rhombohedral GeCl₃ in R3̄, No. 148
functional: HSE06+D3
calculated density: 2.255 g/cc
average distance from each atom to its closest neighbor: 2.122 Å
cell parameter a: 6.477 Å
lattice parameter c: 21.77 Å
average distance from the Ge site to its 3 nearest neighbors: 2.122 Å